formula & space group & case & functional & remark & result \\
\hline
Mg2Zn2Se3Te & Cm & (010) surface, 10.4 Å film & DFT (LDA) & - & electron affinity χ 4.0 eV \\
FeZn2Al3Ga3 & P-62m & - & DFT-PBEsol & - & formation energy from the elements -0.1 eV/atom \\
BiInO2 & - & (10-10) slab, about 9 Å thick, orientation given in the ordered crystal's axes, with arsenic in place of the outermost bismuth & HISS+SOC & doubtful & work function 4.4 eV \\
Na2ZrGe2O7 & P-1 & - & HLE16 & - & calculated maximum bandgap in the neighbourhood of the Fermi energy 4.790 eV; calculated highest occupied to lowest unoccupied eigenvalue gap 4.790 eV \\